Simulation summary

zinc blende AlN with Sc on 41.7% of the cation sites, stress-free, one quasi-random Al28Sc20N48 cell by r2SCAN+rVV10 (remark: not checked against measurements) -> energy relative to the wurtzite-type (B4) structure 51.9 meV per formula unit
rock salt GaN with Mg on 25% of the cation sites and Ti on 25% of the cation sites, stress-free, one quasi-random Ga24Mg12Ti12N48 cell by DFT-LDA (remark: the same calculation in r2SCAN+rVV10 missed its lab check) -> energy relative to the wurtzite-type (B4) structure 209.7 meV per formula unit
ytterbium-doped zinc blende GaN, 8.33 at.% on the cation sublattice, 0 GPa, Ga44Yb4N48 quasirandom supercell, single configuration by DFT (PBEsol) (remark: not checked against measurements) -> energy relative to the wurtzite-type (B4) structure 21.5 meV per formula unit
Ca+Si co-substituted AlN in the zinc blende structure (cation site fractions: Ca 25%, Si 25%), 0 GPa, Al24Ca12Si12N48 quasirandom supercell, single configuration by r2SCAN+rVV10 (remark: not checked against measurements) -> energy relative to the wurtzite-type (B4) structure 120.4 meV per formula unit
Zn-Si co-doped h-BN-like GaN (8.33% Zn, 8.33% Si of cation sites), constrained to be planar, 0 GPa, Ga40Zn4Si4N48 quasirandom supercell, single configuration by r2SCAN+rVV10 (remark: not checked against measurements) -> energy relative to the wurtzite-type (B4) structure 461.7 meV per formula unit
indium-doped zinc blende Ga0.75Sc0.25N, 8.33 at.% on the cation sublattice, 0 GPa, Ga32Sc12In4N48 quasirandom supercell, single configuration by HSE06 on r2SCAN+rVV10 geometries (remark: not checked against measurements) -> energy relative to the wurtzite-type (B4) structure 57.6 meV per formula unit
zinc blende Ga0.75Sc0.25N with Y on 2.08% of the cation sites, stress-free, one quasi-random Ga35Sc12YN48 cell by HSE06 on r2SCAN+rVV10 geometries (remark: not checked against measurements) -> energy relative to the wurtzite-type (B4) structure 62.9 meV per formula unit
rock salt Al0.75Sc0.25N with In on 2.08% of the cation sites, stress-free, one quasi-random Al35Sc12InN48 cell by DFT (PBEsol) (remark: the same calculation in r2SCAN+rVV10 missed its lab check) -> energy relative to the wurtzite-type (B4) structure 93.9 meV per formula unit
lutetium-doped zinc blende Ga0.75Sc0.25N, 2.08 at.% on the cation sublattice, 0 GPa, Ga35Sc12LuN48 quasirandom supercell, single configuration by DFT-LDA (remark: not checked against measurements) -> energy relative to the wurtzite-type (B4) structure 52.3 meV per formula unit
Sr-Zr co-doped h-BN-like GaN (8.33% Sr, 8.33% Zr of cation sites), constrained to be planar, 0 GPa, Ga40Sr4Zr4N48 quasirandom supercell, single configuration by DFT-LDA (remark: not checked against measurements) -> energy relative to the wurtzite-type (B4) structure 366.3 meV per formula unit
gadolinium-doped zinc blende Ga0.75Sc0.25N, 12.5 at.% on the cation sublattice, 0 GPa, Ga30Sc12Gd6N48 quasirandom supercell, single configuration by DFT-LDA (remark: not checked against measurements) -> energy relative to the wurtzite-type (B4) structure 66.9 meV per formula unit
zinc blende Al0.67Sc0.33N with La on 16.7% of the cation sites, stress-free, one quasi-random Al24Sc16La8N48 cell by DFT-LDA (remark: not checked against measurements) -> energy relative to the wurtzite-type (B4) structure 118.3 meV per formula unit
Ca+Hf co-substituted AlN in the zinc blende structure (cation site fractions: Ca 25%, Hf 25%), 0 GPa, Al24Ca12Hf12N48 quasirandom supercell, single configuration by DFT-LDA (remark: not checked against measurements) -> energy relative to the wurtzite-type (B4) structure 138.9 meV per formula unit
rock salt-type GaN:Mg,Si (25% Mg, 25% Si, relative to all cations), 0 GPa, Ga24Mg12Si12N48 quasirandom supercell, single configuration by DFT (PBEsol) (remark: the same calculation in r2SCAN+rVV10 missed its lab check) -> energy relative to the wurtzite-type (B4) structure 520.9 meV per formula unit
rock salt-type AlN:B,Lu (8.33% B, 8.33% Lu, relative to all cations), 0 GPa, Al40B4Lu4N48 quasirandom supercell, single configuration by HSE06 on r2SCAN+rVV10 geometries (remark: the same calculation in r2SCAN+rVV10 missed its lab check) -> energy relative to the wurtzite-type (B4) structure 319.1 meV per formula unit
layered hexagonal (held flat) Zn0.67Mg0.33O with uncompensated vacancies on 2.08% of the O sites, stress-free, one quasi-random Zn32Mg16O47 cell by DFT (PBEsol) (remark: not checked against measurements) -> energy relative to the wurtzite-type (B4) structure 57.3 meV per formula unit
rock salt Al0.75Sc0.25N with Si on 18.8% of the cation sites and compensating vacancies on 6.25% of the cation sites, stress-free, one quasi-random Al24Sc12Si9N48 cell by DFT (PBEsol) (remark: the same calculation in r2SCAN+rVV10 missed its lab check) -> energy relative to the wurtzite-type (B4) structure 128.6 meV per formula unit
Mg+Hf co-substituted GaN in the zinc blende structure (cation site fractions: Mg 25%, Hf 25%), 0 GPa, Ga24Mg12Hf12N48 quasirandom supercell, single configuration by DFT-LDA (remark: not checked against measurements) -> energy relative to the wurtzite-type (B4) structure 52.9 meV per formula unit
zinc blende GaN with Ca on 8.33% of the cation sites and Hf on 8.33% of the cation sites, stress-free, one quasi-random Ga40Ca4Hf4N48 cell by r2SCAN+rVV10 (remark: not checked against measurements) -> energy relative to the wurtzite-type (B4) structure 30.4 meV per formula unit
rock salt-type AlN:Sc (33.3% of cations), 0 GPa, Al32Sc16N48 quasirandom supercell, single configuration by r2SCAN meta-GGA (remark: the same calculation in r2SCAN+rVV10 missed its lab check) -> energy relative to the wurtzite-type (B4) structure 89.1 meV per formula unit
rock salt-type AlN:Ca,Ti (16.7% Ca, 16.7% Ti, relative to all cations), 0 GPa, Al32Ca8Ti8N48 quasirandom supercell, single configuration by r2SCAN meta-GGA (remark: the same calculation in r2SCAN+rVV10 missed its lab check) -> energy relative to the wurtzite-type (B4) structure 284.4 meV per formula unit
layered hexagonal (held flat) AlN with Ca on 8.33% of the cation sites and Si on 8.33% of the cation sites, stress-free, one quasi-random Al40Ca4Si4N48 cell by DFT (PBEsol) (remark: not checked against measurements) -> energy relative to the wurtzite-type (B4) structure 199.2 meV per formula unit
rock salt-type ZnO:Be (4.17% of cations), 0 GPa, Zn46Be2O48 quasirandom supercell, single configuration by DFT (PBEsol) (remark: the same calculation in r2SCAN+rVV10 missed its lab check) -> energy relative to the wurtzite-type (B4) structure 257.3 meV per formula unit
rock salt Al0.67Sc0.33N with Hf on 12.5% of the cation sites and compensating vacancies on 4.17% of the cation sites, stress-free, one quasi-random Al24Sc16Hf6N48 cell by r2SCAN+rVV10 (remark: this method missed its lab check) -> energy relative to the wurtzite-type (B4) structure 17.7 meV per formula unit